DFT-r2SCAN run on As3 Be2 P1 Si2 (C2, monoclinic), (110) surface, terminated by half a layer of As, with Be, As and Si beneath, from the bulk band edges finished: IP = 4.86 eV
r2SCAN+U run on Ba2CaCoV2F14 (C2/c), (100) surface, ending in half a plane of F over Ba, from the bulk band edges finished: IP = 4.89 eV
DFT-HSE06 run on double perovskite Ca2CoTeO6, (001) surface, terminated by half a layer of Ca2O2, with 2 O beneath, from the bulk band edges finished: IP = 4.78 eV
DFT-r2SCAN run on Ba2YNbO6 (Fm-3m), (100) surface, ending in O over 2 Ba, from the bulk band edges finished: IP = 4.30 eV